Computed values

We ran r²SCAN on Ti-for-Hf substitution in a monoclinic HfO₂(010) stack with TiN(001) electrodes on both sides and 7.5 extra O per nm² (in m-HfO₂, 10.7 Å from the outermost atomic plane of the electrode at interface 2, coordinated by 7 O, 9.4×10¹³ cm⁻²) (remark: one site in one model) and found that its formal charge state of the defect at the electrode's EF is 0.00 e, its ΔN_Bader of the electrode due to the defect (positive for electrons gained) is -0.01, its qB(Ti), the net Bader charge is 2.35 e and its shortest interatomic distance from the Ti atom to a bonded neighbor, O is 1.860 angstrom. We ran LAK on Al on Hf's site in a stack of monoclinic HfO2(010) between Mo(110) electrodes (5.5 Å from the electrode's outer plane at interface 1, in the monoclinic HfO2, at a site bonded to 7 O, 9.4×10¹³ per cm²) (remark: one site in one model) and found that its formal charge state of the defect at the electrode's EF is -1 e, its ΔN_Bader of the electrode due to the defect (positive for electrons gained) is -0.19 and its qB(Al), the net Bader charge is 2.60 e.